Simulation summary

formula & space group & functional & remark & highest zone-center phonon [cm-1] \\
\hline
AlYO$_3$ & P3m1 & PBEsol & without LO-TO splitting & 730 \\
rhombohedral lanthanum aluminium oxide & - & PBEsol & without LO-TO splitting & 755 \\